First-principles data

At the r2SCAN meta-GGA level, the (100) surface of LaAuGaAl2 (Imm2) (6.5 Å film) shows a surface energy γ of 1.2 J m⁻². At the SCAN+rVV10 level, Cd_Ge in α-germanium monoselenide (Pnma, #62) (1 of 16 replaced) (remark: doubtful: it includes the strain energy of another functional's geometry) shows a substitutional energy of -0.2 eV. According to SCAN+rVV10, the hexagonal In3RhIr2Mg3 (10-10) surface (P-62m, #189) (6.6 Å thick) has a density of states within about 0.2 eV of the Fermi energy of 0.405 states/eV per atom. According to PET-OMat-S (machine-learned potential), V12Ge3As (Fm-3) has an aggregate shear-wave velocity VS of 2.910 km/s and a Debye temperature ΘD from the average sound velocity of 408.8 K. According to DFT (PBEsol), neutral V_Zn in hexagonal Zn3Pt2Sc (P6/mmm, #191) (supercell of 36 atoms) has a density of states within about 0.4 eV of the Fermi energy of 0.475 states/eV per atom. At the MS-PBEl level, monoclinic Ge6Si5C (Cm, #8) shows a density of states within about 0.4 eV of the Fermi energy of 0.065 states/eV per atom. At the BEEF-vdW level, Ta_Cr in rock-salt chromium mononitride (1 of 16 replaced) (remark: not the ground state; doubtful) shows a total spin magnetic moment of the cell of 36.76 Bohr magnetons. According to HSE06 hybrid DFT, the monoclinic Zn4SSe3 (010) surface (Cm, #8) (9.8 Å thick) has a mean nearest-neighbour distance of 2.369 angstrom, a film thickness measured between the outermost atomic centers of 8.366 angstrom and a minimum interatomic distance of 2.269 angstrom. At the r2SCAN meta-GGA level, tetragonal Co2BaN2 (I4/mcm, #140) shows a density of states within about 0.4 eV of the Fermi energy of 0.278 states/eV per atom. According to r2SCAN meta-GGA, S_P in monoclinic InNaK2P2 (C2/c, #15) (1 of 8 replaced) (remark: doubtful: it includes the strain energy of another functional's geometry) has a substitutional energy of -0.5 eV. According to r2SCAN meta-GGA, a (101) surface slab of Al6Ta (roughly 8 Å in thickness, corresponding to a {771} face of the cubic parent) has a density of states within about 0.2 eV of the Fermi energy of 0.543 states/eV per atom. According to DFT (PBEsol), neutral Sn_Si (site 5 of 6) in monoclinic SnSi6 (C2/m, #12) (Sn-rich environment, 42 atoms per supercell) has a ΔEf of 0.4 eV. According to HSE06 hybrid DFT, tetragonal Ga3NiPt4Sr2 (P-4m2, #115) has a density of states within about 0.4 eV of the Fermi energy of 0.366 states/eV per atom. According to PBEsol+DMFT, cubic Co4RhNb (F-43m, #216) has a maximum dynamically screened moment of a d shell in the paramagnetic state of 0.630 Bohr magnetons and a maximum instantaneous local moment of a d shell of 1.749 Bohr magnetons. According to HSE06 hybrid DFT, the rhombohedral PtSrBaGe (11-20) surface (R3m, #160) (4.4 Å thick) has a computed energy gap of 0.0 eV. According to PBEsol+D3, TlAlSe2 (I4/mcm) has a bulk modulus of 37 GPa. At the r2SCAN meta-GGA level, a (10-10) surface slab of Sn3NiRu2Sc3 (approximately 13 Å thick, indexed in the ordered unit cell, with Ti on the outermost Sc sites) shows a density of states within about 0.2 eV of the Fermi energy of 0.605 states/eV per atom. At the PET-MAD-S 1.6 (machine-learned potential) level, the (11-20) surface of Li2PbF6 (P-31m) (10.1 Å film) shows a surface energy γ of 0.9 J m⁻². At the HSE06 hybrid DFT level, C_N in orthorhombic InZr3N (Cmcm, #63) (1 of 6 replaced) shows a density of states within about 0.4 eV of the Fermi energy of 0.430 states/eV per atom. At the HISS level, the (11-20) surface of K2AgCoH6 (P-3m1) (8.4 Å film) shows a computed lowest direct band-gap energy E_dir of 3.387 eV. According to WC, tetragonal AuMoTi2 (P4/mmm, #123) has a density of states within about 0.2 eV of the Fermi energy of 0.829 states/eV per atom and an avg. Fermi velocity vF of 3.464 10⁵ m/s. According to r2SCAN meta-GGA, the rhombohedral Pt3Mg4 (0001) surface (R-3m, #166) (7.1 Å thick) (remark: doubtful) has a density of states within about 0.2 eV of the Fermi energy of 0.350 states/eV per atom. At the HISS level, the (11-20) surface of RhAl3 (P63/mmc) (6.4 Å film) shows a density of states within about 0.2 eV of the Fermi energy of 0.286 states/eV per atom. According to SCAN+rVV10, monoclinic Fe5VS8 (Pm, #6) has a density of states within about 0.4 eV of the Fermi energy of 0.624 states/eV per atom.